{"formula": "In2GeSiO7", "sg": "Cm", "xc": "MACE-MPA-0 (machine-learned potential)", "V/N [Å³/atom]": 12.9}
{"formula": "AlBiO3", "sg": "P3m1, trigonal", "xc": "r²SCAN+rVV10", "V/N [Å³/atom]": 13.1}
{"formula": "HfGeSi2O8", "sg": "Immm, orthorhombic", "xc": "GGA-PBEsol", "ΔEf [eV atom⁻¹]": -2.59}
{"formula": "Sr6CN2S", "sg": "P4/mmm, tetragonal", "xc": "GGA-PBE", "remark": "doubtful: the gap is so narrow that the bands may be crossed or inverted", "calculated minimum direct band gap [eV]": 0.021}
{"formula": "AlGa3P3Sb", "sg": "Pmm2, orthorhombic", "xc": "LDA", "harmonic mean of the directional hole effective masses [m_e]": 0.175}
{"formula": "Hg2Ga2SSe3", "case": "sheet, on the lattice of In2Ga2SSe3", "xc": "GGA-PBEsol", "density of states within about 0.2 eV of the Fermi energy [states/eV per atom]": 0.574}
{"formula": "orthorhombic TiLa2O5", "case": "uniaxial strain ∥ [100]: +2.4%", "xc": "r²SCAN", "longest Ti–neighbour distance in the first coordination sphere [Å]": 2.022, "average lateral strain [%]": -0.783}
{"formula": "GeSi2O6", "sg": "C222, orthorhombic", "case": "+2% strain along [001], no Poisson relaxation", "xc": "PET-OMat-S (machine-learned potential)", "E_strain [meV per atom]": 3.080, "applied uniaxial stress (σ > 0 for tension) [GPa]": 3.291}